Simulation summary

1. AlN (wurtzite), B content 12.5% and Y content 12.5% of cation sites, zero stress, one Al36B6Y6N48 special quasirandom structure (SQS), single-domain: DFT-LDA (remark: not checked against measurements) piezoelectric stress coefficient e33 2.02 C m⁻², piezoelectric stress coefficient e31 -0.62 C m⁻², piezoelectric stress coefficient e15 -0.44 C m⁻², piezoelectric modulus e31,f of a laterally clamped film -1.56 C m⁻²
2. polar orthorhombic (Pca21) ZrO2 with Ba on 3.12% of the cation sites and compensating vacancies on 1.56% of the O sites, coherently strained (001) film, +1% biaxial, disorder represented by one Zr31BaO63 quasirandom cell, single ferroelectric domain, 1-axis long, 3-axis parallel to the fluorite-referenced polarization: GGA-PBEsol (remark: not checked against measurements) piezoelectric stress coefficient e33 -1.80 C m⁻², piezoelectric stress coefficient e31 -2.10 C m⁻², piezoelectric stress coefficient e32 -2.06 C m⁻², piezoelectric stress coefficient e15 -0.41 C m⁻², piezoelectric stress coefficient e24 0.61 C m⁻²
3. GaN (wurtzite), Ca content 25% and Ti content 25% of cation sites, zero stress, one Ga24Ca12Ti12N48 special quasirandom structure (SQS), single-domain: r2SCAN+rVV10 (remark: not checked against measurements) piezoelectric stress coefficient e33 1.52 C m⁻², piezoelectric stress coefficient e31 -0.47 C m⁻², piezoelectric stress coefficient e15 -0.27 C m⁻², piezoelectric modulus e31,f of a laterally clamped film -1.35 C m⁻²
4. Ge-doped polar orthorhombic Hf0.5Zr0.5O2 (Pca2₁) with Ge on 9.38% of cation sites, 0 GPa, Zr15Hf14Ge3O64 quasirandom supercell, single configuration, single domain, 1-axis on the long axis, 3-axis on the polarization vector as defined from cubic fluorite: r²SCAN (remark: not checked against measurements) piezoelectric stress coefficient e33 -2.18 C m⁻², piezoelectric stress coefficient e31 -3.27 C m⁻², piezoelectric stress coefficient e32 -1.86 C m⁻², piezoelectric stress coefficient e15 -0.64 C m⁻², piezoelectric stress coefficient e24 1.02 C m⁻²
5. polar orthorhombic (Pca21) HfO2 with Fe on 6.25% of the cation sites and compensating vacancies on 1.56% of the O sites, stress-free, one quasi-random Hf30Fe2O63 cell, single domain, axis 1 the long one and 3 along the polarization as counted from fluorite: GGA-PBEsol (remark: not checked against measurements) piezoelectric stress coefficient e33 -1.64 C m⁻², piezoelectric stress coefficient e31 -2.24 C m⁻², piezoelectric stress coefficient e32 -1.76 C m⁻², piezoelectric stress coefficient e15 -0.33 C m⁻², piezoelectric stress coefficient e24 0.60 C m⁻²
6. polar orthorhombic (Pca21) HfO2 with Mg on 6.25% of the cation sites and compensating vacancies on 3.12% of the O sites, coherently strained (001) film, 0% biaxial, disorder represented by one Hf30Mg2O62 quasirandom cell, single ferroelectric domain, 1-axis long, 3-axis parallel to the fluorite-referenced polarization: r2SCAN+rVV10 (remark: not checked against measurements) piezoelectric stress coefficient e33 -0.83 C m⁻², piezoelectric stress coefficient e31 -0.81 C m⁻², piezoelectric stress coefficient e32 -1.07 C m⁻², piezoelectric stress coefficient e15 0.00 C m⁻², piezoelectric stress coefficient e24 0.65 C m⁻²
7. wurtzite Al0.75Sc0.25N with Mg on 2.08% of the cation sites and Hf on 2.08% of the cation sites, stress-free, one quasi-random Al34Sc12HfMgN48 cell, single domain: DFT-LDA (remark: not checked against measurements) piezoelectric stress coefficient e33 2.52 C m⁻², piezoelectric stress coefficient e31 -0.77 C m⁻², piezoelectric stress coefficient e15 -0.30 C m⁻², piezoelectric modulus e31,f of a laterally clamped film -2.32 C m⁻²
8. w-Al0.67Sc0.33N with 18.8% Si and 6.25% compensating vacancies on the cation sublattice, zero stress, one Al20Sc16Si9N48 special quasirandom structure (SQS), single-domain: r²SCAN (remark: not checked against measurements) piezoelectric stress coefficient e33 2.48 C m⁻², piezoelectric stress coefficient e31 -0.63 C m⁻², piezoelectric stress coefficient e15 -0.18 C m⁻², piezoelectric modulus e31,f of a laterally clamped film -2.10 C m⁻²
9. wurtzite Al0.75Sc0.25N with Ca on 8.33% of the cation sites and Ti on 8.33% of the cation sites, stress-free, one quasi-random Al28Sc12Ti4Ca4N48 cell, single domain: GGA-PBEsol (remark: not checked against measurements) piezoelectric stress coefficient e33 2.58 C m⁻², piezoelectric stress coefficient e31 -0.69 C m⁻², piezoelectric stress coefficient e15 -0.26 C m⁻², piezoelectric modulus e31,f of a laterally clamped film -2.52 C m⁻²
10. polar orthorhombic (Pca21) Hf0.5Zr0.5O2 with Mg on 3.12% of the cation sites and compensating vacancies on 1.56% of the O sites, coherently strained (001) film, +3% biaxial, disorder represented by one Zr16Hf15MgO63 quasirandom cell, single ferroelectric domain, 1-axis long, 3-axis parallel to the fluorite-referenced polarization: DFT-LDA (remark: not checked against measurements) piezoelectric stress coefficient e33 -2.29 C m⁻², piezoelectric stress coefficient e31 -2.84 C m⁻², piezoelectric stress coefficient e32 -1.96 C m⁻², piezoelectric stress coefficient e15 -0.57 C m⁻², piezoelectric stress coefficient e24 0.47 C m⁻²
11. wurtzite AlN with Ga on 16.7% of the cation sites and Gd on 16.7% of the cation sites, stress-free, one quasi-random Al32Ga8Gd8N48 cell, single domain: r2SCAN+rVV10 (remark: not checked against measurements) piezoelectric stress coefficient e33 1.49 C m⁻², piezoelectric stress coefficient e31 -0.60 C m⁻², piezoelectric stress coefficient e15 -0.40 C m⁻², piezoelectric modulus e31,f of a laterally clamped film -1.15 C m⁻²
12. wurtzite AlN with Sc on 25% of the cation sites, (0001) film at -3% biaxial strain, one quasi-random Al36Sc12N48 cell, single domain: GGA-PBEsol (remark: not checked against measurements) piezoelectric stress coefficient e33 1.43 C m⁻², piezoelectric stress coefficient e31 -0.80 C m⁻², piezoelectric stress coefficient e15 -0.51 C m⁻², piezoelectric modulus e31,f of a laterally clamped film -1.43 C m⁻²
13. polar orthorhombic (Pca21) ZrO2 with Al on 6.25% of the cation sites and F on 3.12% of the anion sites, 0 GPa, Zr30Al2O62F2 quasirandom supercell, single configuration, single domain, 1-axis on the long axis, 3-axis on the polarization vector as defined from cubic fluorite: r²SCAN (remark: not checked against measurements) piezoelectric stress coefficient e33 -1.57 C m⁻², piezoelectric stress coefficient e31 -2.34 C m⁻², piezoelectric stress coefficient e32 -1.93 C m⁻², piezoelectric stress coefficient e15 -0.53 C m⁻², piezoelectric stress coefficient e24 0.79 C m⁻²
14. polar orthorhombic (Pca21) ZrO2 with Ni on 3.12% of the cation sites and compensating vacancies on 1.56% of the O sites, stress-free, one quasi-random Zr31NiO63 cell, single domain, axis 1 the long one and 3 along the polarization as counted from fluorite: r²SCAN (remark: not checked against measurements) piezoelectric stress coefficient e33 -1.30 C m⁻², piezoelectric stress coefficient e31 -1.72 C m⁻², piezoelectric stress coefficient e32 -1.75 C m⁻², piezoelectric stress coefficient e15 -0.27 C m⁻², piezoelectric stress coefficient e24 0.70 C m⁻²
15. gallium- and scandium-doped Pca2_1 Hf0.5Zr0.5O2 with the two dopants on 6.25% and 6.25% of the cation sites respectively and 3.12% of the O sites vacant for charge compensation, 0 GPa, Hf14Zr14Ga2Sc2O62 quasirandom supercell, single configuration, single domain, 1-axis on the long axis, 3-axis on the polarization vector as defined from cubic fluorite: GGA-PBEsol (remark: not checked against measurements; a more distorted form of the stress-free polar phase is lower) piezoelectric stress coefficient e33 -1.68 C m⁻², piezoelectric stress coefficient e31 -1.88 C m⁻², piezoelectric stress coefficient e32 -1.72 C m⁻², piezoelectric stress coefficient e15 -0.22 C m⁻², piezoelectric stress coefficient e24 0.56 C m⁻²
16. polar orthorhombic (Pca21) ZrO2 with Ca on 3.12% of the cation sites and compensating vacancies on 1.56% of the O sites, coherently strained (001) film, -3% biaxial, disorder represented by one Zr31CaO63 quasirandom cell, single ferroelectric domain, 1-axis long, 3-axis parallel to the fluorite-referenced polarization: DFT-LDA (remark: not checked against measurements; functionals disagree widely) piezoelectric stress coefficient e33 -0.78 C m⁻²